r2SCAN+SOC gives the (100) surface of HfNbSn (space group I4/mmm) (4.0 Å film) an average DOS within approximately ±0.2 eV of the Fermi level of 1.277 states/eV per atom.